Q: What does r²SCAN on HSE06 geometries give for Nb_Mg in periclase (MgO) (charge +2, spin 1/2, about D4h symmetry, nucleus: Mg with 6 O at 2.05 to 2.15 Å, 3.04 Å from the atom with the most spin, mean of 4 alike)?
A: The quadrupole coupling eQVzz/h of ²⁵Mg is -1.67 MHz and the net spin on the atom (in its Voronoi cell) is 0.003 electrons.